Computed values

HSE06 on r2SCAN geometries run on amorphous In-Ga-Zn oxide (In:Ga:Zn = 3:1:1), O atom (bonded to 2 In and 1 Ga at 1.82 to 2.09 Å), defect-free, quenched sample 4 (remark: such values missed their lab check; a learned potential made the glass) finished: C_Q(¹⁷O) = 5.51 MHz
rev-vdW-DF2 run on interstitial H at the coincidence interface of Al3Sc(111) with two sheets of graphene, solute density one per 0.87 nm², 3:16 coincidence cell, 30° rotation, graphene strained by 1.8% and 1.8% (remark: not checked against measurements; an idealized interface, with no sites tried inside the graphene) finished: E_seg at the most stable site, relative to a bulk Al3Sc interstitial site (negative = bound) = -1.11 eV
HSE06 + transition-state theory with r2SCAN prefactors run on H interstitial in amorphous In-Ga-Zn-O (In:Ga:Zn = 1:2:1), independent structural model 6 with 171 atoms (remark: a learned potential made the glass; the activation energy is too high, to judge by measurements) finished: diffusion activation energy of the defect (charge state +1, 100–400 °C) = 1.19 eV, log D_0 (base 10, D_0 in cm²/s) from the Arrhenius relation D = D_0 exp(-E_a/kT), q = +1, 100 to 400 °C = -1.8
scalar-relativistic LDA run on isolated Li⁰–Os⁰ atom pair, lowest-energy state found, zero impact parameter, as a function of c.m. collision energy (remark: not checked against measurements; lacks spin-orbit coupling, which matters here) finished: minimum internuclear distance at a collision energy of 1 eV = 1.519 Å, minimum internuclear distance at a collision energy of 3 eV = 1.396 Å, minimum internuclear distance at a collision energy of 10 eV = 1.179 Å, minimum internuclear distance at a collision energy of 30 eV = 0.965 Å, minimum internuclear distance at a collision energy of 100 eV = 0.733 Å
transition-state theory on rev-vdW-DF2//r2SCAN+rVV10 run on clean (0001) surface of ruthenium, reaction Ti(NMe2)4 → C8H23N4Ti* + H* (by C-H scission; Ti(NMe2)4 = tetrakis(dimethylamido)titanium) at a full inhibitor layer of (dimethylamino)trimethylsilane (bound by SiMe3(NMe2) → SiC5H14N* + ½ H2; 1.9 per nm²), in-plane cell area 1.57 nm², pressure of the gas 10 Pa (remark: not checked against measurements; the inhibitors move aside, over an unknown barrier; with estimated vibrations) finished: Arrhenius activation energy of the surface reaction starting from the adsorbed state at 250 °C = 1.29 eV, log10 of the rate constant from the adsorbed state in s⁻¹ at 250 °C = -4.3, log10 of the reverse rate constant in s⁻¹ at 250 °C = 8.0, lg of the reactive collision probability at the surface at 250 °C = -18.6
r2SCAN+rVV10 + transition-state theory with a kT/h prefactor run on O vacancy near the SiO2/Si(001) interface (model 2), 1.4 Å into the Si from interface 1, total charge 0, reaction: Si-Si + H2O → Si-OH + H-Si (remark: one path at one site in one model; may include a change elsewhere in the stack; not checked against measurements) finished: decadic logarithm of the forward rate constant in 1/s, corrected for zero-point energy, at 125 °C = -2.0, decadic logarithm of the forward rate constant in 1/s, corrected for zero-point energy, at 400 °C = 4.3, log10(k_rev/s⁻¹) with zero-point energy correction at 125 °C = -4.3, log10(k_rev/s⁻¹) with zero-point energy correction at 400 °C = 3.0
rev-vdW-DF2 run on PF3 overlayer on tetragonal MoSi2(110) (mixed Mo/Si termination), slab area 1.25 × 10⁻¹⁴ cm² per cell (remark: not checked against measurements) finished: coverage-averaged adsorption energy at 5.6/nm², per adsorbate, negative when stable = -1.79 eV
ωB97M-V//ωB97X-D3(BJ) run on electron-impact ion-pair formation from gas-phase GaH2(NH3) giving GaH(NH3)⁺ and H⁻ (remark: not checked against measurements) finished: thermochemical threshold E_th(0 K) = 8.17 eV